Computed values

gas-phase DEA channel NFBr$_{2}$ + e⁻ → NFBr⁻ (as loosely bound fragments) + Br by r2SCAN-D4//ωB97X-D3(BJ) (remark: not checked against measurements) -> thermochemical threshold at 0 K -0.83 eV